At the r2SCAN meta-GGA level, the W_Hf–Hᵢ complex in Hf1 O4 Zr1 (No. 7) (net spin moment: 0 μB for charge +3, 1 μB for charge +2) (remark: the pair isn't bound at some charges; the host also self-traps holes; such energies were too low in their lab check) shows a vertical transition energy for radiative hole capture, initial charge state +2 of 1.41 eV and a vertical absorption energy for exciting a valence band electron to the defect at charge +3 of 3.17 eV.

At the HSE06 hybrid DFT level, HfO₂:(Al,Mo) in the polar Pca2₁ phase, on 6.25% and 3.12% of cation sites respectively (fully relaxed, single Hf₂₉Al₂MoO₆₄ SQS) (remark: not checked against measurements) shows a one third of the trace of the optical dielectric tensor of 4.41.

According to r2SCAN meta-GGA, a single Co interstitial in amorphous SiO₂ containing one OH group for every six Si atoms (charge state -1, averaged over the lowest-energy site in each cell) (remark: this method missed its lab check; the glass is a bond-switching model) has a d_NN of Co of 1.55 angstrom.

According to r2SCAN meta-GGA, the recoil ejection of Si(OH) from the surface of Si0.5Ge0.5(100), with OH on each dimer's Si and H on its Ge, on alternate sides of the row (kick along the outward normal to the group Si(OH) as a whole, which has 2 Si-Ge and 1 Si-Si bonds to the surface and whose Si lies 2.13 Å below the highest atom, 1.22 nm² cell at 0 K) has a ⟨d(Si-Ge)⟩ to the surface before the kick of 2.44 angstrom, a length of its Si-Si bond to the surface (before the kick) of 2.37 Å, a r(Si–O) within the group, before the kick of 1.66 angstrom, a r(O–H) within the group, before the kick of 0.96 angstrom and a net Bader (AIM) charge on the group in the pre-recoil state of 0.24 e.

According to r2SCAN meta-GGA, tetragonal ZrO₂ (P42/nmc) in which aluminum takes 6.25% of the metal sites by successively filling neighboring metal planes normal to the polar phase's c axis and is compensated by vacancies at 1.56% of the oxygen positions (Zr₃₀Al₂O₆₃ supercell, zero stress) (remark: not checked against measurements) has a one third of the trace of the optical dielectric tensor of 4.95.

At the HSE06 ΔSCF level, an Al atom (bonded to 1 F at 1.73 Å and 3 O at 1.77 to 1.80 Å; bonded to the added F; 1.3 Å into the amorphous Al2O3 from the interface) at an O vacancy with added H and F (charge +2; 1.5 Å into the amorphous Al2O3 from the interface) in a stack of amorphous Al2O3 on amorphous In3GaZn2O8 (remark: atoms' shifts narrowly missed their lab check; one small model of the interface; includes a wider rearrangement of the stack; the frozen core made Al's shifts 12% off in test molecules) shows an aluminum 2p binding energy minus its average over the interior of the amorphous Al₂O₃ lacking the defect of 1.29 eV.

According to r2SCAN + T-matrix and Boltzmann transport, the point defect Ru_C in C (No. 227) (charge state +1, 1 unpaired electron, free-carrier scattering neglected, defect concentration 1 × 10²⁰ cm⁻³) (remark: this method missed its lab check on dopants that give free carriers; leaves out scattering by the defect's spin or reorientation; rough, as its electronic state depends on the k-points; sensitive to a small gap between the defect's levels) has an avg. phonon-defect relaxation rate 1/τ_def (f = 4 THz) of 11 ns⁻¹, an avg. phonon-defect relaxation rate 1/τ_def (f = 6 THz) of 1100 ns⁻¹, an avg. phonon-defect relaxation rate 1/τ_def (f = 8 THz) of 68 ns⁻¹, an avg. phonon-defect relaxation rate 1/τ_def (f = 12 THz) of 80 ns⁻¹, an avg. phonon-defect relaxation rate 1/τ_def (f = 16 THz) of 140 ns⁻¹ and an avg. phonon-defect relaxation rate 1/τ_def (f = 24 THz) of 120 ns⁻¹.

At the ωB97X-D3(BJ) level, the gas-phase ligand exchange Rh(C2H4)2(acac) + GeH4 → RhH(C2H4)2 + GeH3OC(CH3)(CHC(CH3)(O)) (acac: acetylacetonate) shows a S(TS) − ΣS(isolated starting reactants) at 298 K and 1 bar for step 1 of 2 on the singlet path of -147.9 J/(mol K) and a ZPE(TS) − ΣZPE(separated reactants) for step 1 of 2 on the singlet path of 5.9 kJ mol⁻¹.

At the r2SCAN meta-GGA level, a Ga atom (neighbours O at 1.83, 1.84, 1.85 and 1.89 Å; nearest metal Ga at 3.03 Å; 5.36 Å from the defect) at an O vacancy holding one H (charge 0; as H on metal; the missing O was bonded to 1 In and 3 Ga; nearest metals Ga at 1.4 Å, Ga at 2.2 Å, In at 2.3 Å, Ga at 2.7 Å and Ga at 3.3 Å) in amorphous In-Ga oxide (In:Ga = 1:2) (remark: not checked against measurements; a learned potential made the glass; it may ionize in a larger cell; this method's Ga and In couplings were 30 to 70% too small in two measured radicals; the isotropic part lacks core polarization; this form is never the stable one in HSE06) shows a Fermi contact term of the ⁶⁹Ga nucleus of 118 MHz, a smallest-magnitude principal value of the ⁶⁹Ga hyperfine tensor of 115 MHz, an intermediate-magnitude principal value of the ⁶⁹Ga hyperfine tensor of 115 MHz and a ⁶⁹Ga hyperfine principal value (largest in magnitude) of 124 MHz.

At the HSE06+rVV10 on r2SCAN+rVV10 geometries level, a single Ta atom on unsupported pristine trigonal-prismatic (1H) monolayer WSe₂ at 2% equibiaxial tensile strain (remark: the same calculation in r2SCAN+rVV10 missed its lab check) shows an E_bind at the most favourable binding site, free-atom reference, positive when bound of 5.31 eV.

According to DFT (PBEsol), Hf₀.₅Zr₀.₅O₂ (tetragonal, P42/nmc) with 1.56% of the anions replaced by Se (fully relaxed, single Hf₁₆Zr₁₆O₆₃Se SQS) (remark: not checked against measurements; the tetragonal cell is distorted, and is tetragonal only on average) has a computed energy gap (counting any defect levels) of 3.22 eV.

At the LAK on r2SCAN geometries level, an In atom (bonded to 5 O; 2.97 Å from the defect) at an O vacancy with one H 4.4 Å away (charge +1; as H on metal; the missing O was bonded to 1 In and 2 Ga; the metals nearest to the vacant site are Ga at 2.1 Å, Ga at 2.5 Å, In at 2.7 Å, In at 3.1 Å and Ga at 3.2 Å) in non-crystalline In-Ga oxide of metal composition In:Ga = 2:1 (remark: such values missed their lab check, which had only other elements; a learned potential made the glass) shows a ¹¹⁵In C_Q of 260 MHz.

According to rev-vdW-DF2, an ordered monolayer of the sulfonic acid C18H38O3S (R-SO3H → RSO3* + H*, R = octadecyl, H* on a surface anion) on bare tetragonal SrTiO3(001), SrO-ended (areal density 3.3 nm⁻², 1-molecule supercell) (remark: this kind of calculation missed its lab check; such changes were mostly too negative) has a coating-induced vacuum level shift without band bending of 1.18 eV.

At the RPBE-D3//r2SCAN+rVV10 level, CO adsorbed on the clean NiO(100) surface (adsorbed without dissociation, 0.73/nm²) (remark: not checked against measurements; no Hubbard U) shows an electronic adsorption energy ΔE_ads, exothermic negative of -0.85 eV.

According to PBE0-D3(BJ)/SMD//B3LYP-D4, the cleavage of the Si–O bond in the cluster model Si(NH₂)₃–OSiH₃ of silicon oxynitride by OH⁻ and N(CH₃)₄⁺ in water (3 additional explicit water molecules, 1 M preassociated etchant, associative pathway) (remark: this method missed its lab check) has an overall free-energy barrier ΔG‡ (25 °C, largest climb from the reactants or any earlier minimum) of 58.7 kJ mol⁻¹ and a log10 k (Eyring, per bond, k in s⁻¹, 25 °C, 1 M preassociated etchant) of 2.5.

According to r2SCAN+rVV10, the etch step (*N)Si(OH)3 + H2O(g) → *NH + Si(OH)4(g) (H2O breaking the last Si-N back bond; once the site has reacted with 2 H2O) on (0001) surface of β-Si₃N₄ terminated by OH (6.0 nm⁻²) and NH (6.0 nm⁻²) (computational cell spanning 1.50 nm² in the surface plane) (remark: not checked against measurements; the reference surface relaxed to a lower form; the surface is metastable, as it has a lower form) has an energy of adsorption before reaction (negative = favourable) of -0.68 eV, a net energy change from isolated reactants to isolated products of -0.04 eV, an energy change on forming the adsorbed products from the separated reactants of -1.22 eV and a desorption energy of the gas-phase product of 1.18 eV.